1. CrEuO3, (001)-oriented slab, about 8 Å thick, with S for the outermost O: r²SCAN net moment 1.8 μB per atom
2. Fe2Ga3PtU3 (space group P-6): r²SCAN (remark: doubtful: the cell isn't fully relaxed) net moment 0.4 μB per atom
3. Co4GaV3 (space group Fmmm): GAM net moment 0.7 μB per atom
4. Co4Ga5Mn (space group P4/mmm): HSE06 net moment 0.6 μB per atom
5. Mg2Ni2Sc3, (110)-oriented slab, about 11 Å thick (on the ordered crystal's own axes), with Cd for the outermost Mg: HSEsol net moment 0.1 μB per atom
6. As2NiTi6, (10-10)-oriented slab, about 12 Å thick (on the ordered crystal's own axes): r²SCAN net moment 0.2 μB per atom
7. F6MnPt(10-10) surface (space group R-3), 4.5 Å film: HSE06 (remark: not the ground state) net moment 0.5 μB per atom
8. AlCoRhRu(11-20) surface (space group P3m1), 4.1 Å film: PBEsol net moment 0.7 μB per atom
9. Cl6Cs2CuMn(100) surface (space group I4/mmm), 7.2 Å film: PBEsol net moment 0.4 μB per atom
10. Ca4FeO5 (space group I4/m), (001) surface, 9.4 Å film: TASK net moment 0.4 μB per atom
11. Cr2MnO8W(100) surface (space group Cmmm), 9.5 Å film: HSE06 (remark: not the ground state) net moment 0.8 μB per atom
12. Cr2Rh2C (space group R-3m), (10-11) surface, 7.0 Å film: r²SCAN (remark: doubtful) net moment 0.2 μB per atom
13. Fe2Pd5Pt2(100) surface (space group C2/m), 8.2 Å film: vdW-DF net moment 1.0 μB per atom
14. Al8W3, (100)-oriented slab, about 13 Å thick ({320} on the underlying tetragonal axes), with Co for the outermost Al: PBEsol net moment 0.1 μB per atom
15. Ba2CoB2O6 (space group C2/m), (010) surface, 7.9 Å film: r²SCAN (remark: not the ground state) net moment 0.3 μB per atom
16. CoGe2Ir (space group P4/mmm): vdW-DF2 net moment 0.1 μB per atom
17. Fe7InN2 (space group Fm-3m): PBEsol+SOC net moment 1.5 μB per atom
18. Ge2MnNiSr (space group I-4m2): r²SCAN net moment 0.7 μB per atom
19. AsU(110) surface (space group Pm-3m), 9.8 Å film: PBEsol net moment 1.3 μB per atom
20. FeNi6(10-11) surface (space group R-3), 12.3 Å film: HISS net moment 1.2 μB per atom
21. CuF3Na(100) surface (space group Pnma), 11.1 Å film: r²SCAN+D3(BJ) net moment 0.2 μB per atom
22. BiO2Pr2 (space group I4/mmm): r²SCAN net moment 0.8 μB per atom
23. AsBaNiPV (space group C2221): PBEsol net moment 0.2 μB per atom
24. Al5CoCuPt(110) surface (space group P4mm), 8.0 Å film: r²SCAN+rVV10 net moment 0.1 μB per atom